Computed values

Crystal & Space group & Theory & Remark & net spin moment [Bohr magnetons per atom] \\
\hline
tetragonal I2 Rb3 & I4/m & r2SCAN+rVV10 & - & 0.00 \\
ReO2 & Pbcn & PBE & - & 0.00 \\
tetragonal Cl2 O1 Tl4 & P4/mmm & r2SCAN+rVV10 & - & 0.00 \\
Cs2BaF4 & I-42d & HSE06 & - & 0.00 \\
tetragonal K1 Np1 O6 P1 & P4/nmm & PBE & - & 0.00 \\
monoclinic Bi1 Cs2 Na1 O4 & P21/m & PBE & - & 0.00 \\
orthorhombic Ag1 In2 Li1 Se4 & P2221 & r2SCAN+rVV10 & - & 0.00 \\
Be2MnF6 & C2/c & r2SCAN+U+rVV10 & the magnetic order is undecided & 0.56 \\
trigonal O4 Ra2 Si1 & P-3m1 & r2SCAN & - & 0.00 \\
hexagonal In1 Lu1 Te2 & P63/mmc & r2SCAN+rVV10 & - & 0.00 \\
tetragonal As1 Li1 V1 & P4/nmm & PBEsol & - & 0.00 \\
hexagonal Hf1 Ni5 & P6/mmm & r2SCAN & - & 0.26 \\